Computed values

formula & space group & case & method & remark & result \\
\hline
cubic SrTiO3 & Pm-3m & vanadium (V, which isn't a vacancy) on Ti's site, in the growth that favours it most, with chemical potentials relative to the elements of -0.24 eV for V and -2.32 eV for Ti & r²SCAN with HSE06 band edges & not checked against measurements & E$_f$(q = +1, E$_F$ = E$_{VBM}$) -2.16 eV; E$_f$(q = 0, E$_F$ = E$_{VBM}$) 0.08 eV; E$_f$(q = -1, E$_F$ = E$_{VBM}$) 2.74 eV; E$_f$(q = -2, E$_F$ = E$_{VBM}$) 5.61 eV; formation energy with the Fermi level at midgap -0.50 eV \\
MgZn3Se4 & P-43m & interstitial Al, an ordered alloy, in the growth that favours it most, with chemical potentials relative to the elements of -0.07 eV for Al & r²SCAN with HSE06 band edges & a lower state may be missing; an unsure finite-size correction; not checked against measurements & E$_f$(q = +3, E$_F$ = E$_{VBM}$) -1.98 eV; formation energy with the Fermi level at midgap 1.98 eV \\
molybdite (molybdenum trioxide) & - & Se replacing O, at the 4c position, 1 × Mo at ⟨d⟩ = 1.67 Å, under the growth limit most favourable to the dopant (Δμ_Se = 0 eV, Δμ_O = -1.59 eV, zero = pure element) & r²SCAN+rVV10 with HSE06 band edges & not converged with the cell's size; a lower state may be missing; not checked against measurements & E$_f$(q = +5, E$_F$ = E$_{VBM}$) -6.50 eV \\
orthorhombic antimony selenide & - & Pd interstitial defect, dopant-favourable growth limit, μ_Pd − μ_Pd(elemental) = -0.7 eV & r²SCAN+rVV10 with HSE06 band edges & a lower state may be missing; not checked against measurements & E$_f$(q = +4, E$_F$ = E$_{VBM}$) -0.63 eV; E$_f$(q = +3, E$_F$ = E$_{VBM}$) -0.32 eV; E$_f$(q = +2, E$_F$ = E$_{VBM}$) -0.05 eV; E$_f$(q = +1, E$_F$ = E$_{VBM}$) 0.73 eV; E$_f$(q = 0, E$_F$ = E$_{VBM}$) 1.11 eV; E$_f$(q = -1, E$_F$ = E$_{VBM}$) 2.26 eV \\